First-principles data

- L10 IrMn (P4/mmm): PBEsol+SOC magnetic moment 0.0 μB per atom
- cubic NiS2 (Pa-3), on the lattice of AgS2: DFT-HSE06 magnetic moment 0.7 μB per atom